Task: estimate the SevenNet-l3i5 (machine-learned potential) result for MgO5Zn4 (#8).
Answer: volume per atom 12.4 A^3/atom

Task: estimate the DFT-LDA result for FeHgPt2(110) (#123) (6.1 Å thick).
Answer: calculated band gap 0.00 eV

Task: estimate the MACE-MPA-0 (machine-learned potential) result for NiPtSi2 (#31).
Answer: volume per atom 13.8 A^3/atom

Q: What does MACE-MPA-0+D3(BJ) (machine-learned potential) give for a neutral La vacancy in Al2LaO6Y (#155) (40-atom supercell, referenced to the pure elements)?
A: The ΔE_f is 12.75 eV.